## C interstitial at the asymmetric Σ23 (5 -14 3)/(-5 -13 6) grain boundary in bcc Mo (40.5° misorientation), site ranked 78 of 82 from the most stable by a learned potential, 0.66 solute atoms per nm²
LAK + Landauer transport results
remark: the same calculation in r2SCAN missed its lab check on pure metals' clean boundaries
RA_doped − RA_clean: 0.111 fΩ m²
AR: 1.09 fΩ m²
mean reflection coefficient for electrons arriving from the (5 -14 3) grain: 56.4 %
mean reflection coefficient for electrons arriving from the (-5 -13 6) grain: 55.6 %
Landauer–Büttiker conductance per unit area: 0.5157 ×10¹⁵ S/m²

## Al solute at the (11-23)[1-100] STGB in hcp Ru, substituting for Ru, 1.21 solute atoms per nm²
r2SCAN + Landauer transport results
remark: this method missed its lab check on pure metals' clean boundaries; may not be converged
RA_doped − RA_clean: -0.009 fΩ m²
AR: 0.641 fΩ m²
average electron reflection coefficient: 52.8 %
Landauer–Büttiker conductance per unit area: 0.8232 ×10¹⁵ S/m²

## interstitially C-doped asymmetric Σ75 52.2° (3 -4 0)/(2 -11 10) GB of CsCl-type RuAl, site ranked 40 of 125 from the most stable by a learned potential, 0.75 solute atoms per nm²
LAK + Landauer transport results
remark: the same calculation in r2SCAN missed its lab check on pure metals' clean boundaries; the solute changed the boundary's structure
RA_doped − RA_clean: 0.309 fΩ m²
AR: 1.72 fΩ m²
mean reflection coefficient for electrons arriving from the (3 -4 0) grain: 69.9 %
mean reflection coefficient for electrons arriving from the (2 -11 10) grain: 70.1 %
Landauer–Büttiker conductance per unit area: 0.4066 ×10¹⁵ S/m²

## O-decorated Σ11 (113)[1-10] STGB of FCC Cu, interstitial, 4.72 solute atoms per nm²
r2SCAN + Landauer transport results
remark: this method missed its lab check on pure metals' clean boundaries; may not be converged
RA_doped − RA_clean: 0.621 fΩ m²
AR: 0.686 fΩ m²
average electron reflection coefficient: 43.7 %
Landauer–Büttiker conductance per unit area: 0.6378 ×10¹⁵ S/m²